Compound & Symmetry & System & Method & Remark & Surface energy γ [J/m²] \\
\hline
(10-12)-oriented trigonal Hf4VC3As2 surface & P-3m1 & - & PBEsol & - & 1.79 \\
(102)-oriented tetragonal ordered Hg0.5Cd0.5SiP2 surface & I-4 & - & r²SCAN+rVV10 & - & 0.94 \\
(11-20)-oriented wurtzite AgBr surface & - & - & r2SCAN & - & 0.10 \\
(102)-oriented orthorhombic BaSrYCu4O8 surface & Amm2 & - & r2SCAN & - & 0.94 \\
Be15Al4O21 & Cm & (021) surface & r2SCAN & may be polar & 1.84 \\
(105)-oriented tetragonal Be4P2S surface & I-4m2 & - & r²SCAN+rVV10 & - & 1.02 \\
(001)-oriented chalcopyrite ZnGeSb2 surface & I-42d & - & r²SCAN+rVV10 & may be polar & 0.77 \\
(111)-oriented orthorhombic V6Fe12Ga5Ge surface & Cmmm & - & r2SCAN & - & 2.31 \\